AgZnGaS3 [Cm], (010) surface, 7.6 Å film by HSE => conduction band minimum below the vacuum level 3.59 eV
Ca1 O6 Sr5(010) slab [C2/m, no. 12], 5.4 Å thick layer by HSE => conduction band minimum below the vacuum level 1.34 eV
S1 Te1 Zn2(11$\bar{2}$0) slab [R3m, no. 160], 6.1 Å thick layer by LDA => conduction band minimum below the vacuum level 3.96 eV
CdS [R3m], (11-20) surface, 8.2 Å film by N12-SX => conduction band minimum below the vacuum level 3.67 eV; vs expt.: CdS (P63mc): electron affinity = 4.5 eV
SnGe2 [Imma], (001) surface, 9.0 Å film, hydrogen-capped by r²SCAN+rVV10 => conduction band minimum below the vacuum level 3.86 eV
ZnP$_{2}$ (zinc diphosphide) [Pna2$_{1}$, no. 33], (100)-oriented surface, 4.6 Å thick layer by r²SCAN => conduction band minimum below the vacuum level 3.43 eV
Bi1 Cu1 Mn1 Se3(010) slab [P2$_{1}$/m, no. 11], 7.9 Å thick layer by GGA-PBEsol (remark: not the ground state) => conduction band minimum below the vacuum level 4.62 eV
SrTe3 [P-421m], (100) surface, 3.9 Å film by PBEsol+D3(BJ) => conduction band minimum below the vacuum level 4.01 eV
Hg2 Se5 Zn3(100) slab [Imm2, no. 44], 4.1 Å thick layer by r²SCAN => conduction band minimum below the vacuum level 3.75 eV
Cl2 H3 Rb5(100) slab [C2/m, no. 12], 18.7 Å thick layer by GAM => conduction band minimum below the vacuum level 0.71 eV
Ag1 Co1 F4(010) slab [Cmmm, no. 65], 14.5 Å thick layer by r²SCAN+rVV10 (remark: not the ground state) => conduction band minimum below the vacuum level 6.80 eV
KAsF$_{6}$ (potassium hexafluoroarsenate) [R$\bar{3}$m, no. 166], (11$\bar{2}$0)-oriented surface, 11.2 Å thick layer by HSE => conduction band minimum below the vacuum level 3.08 eV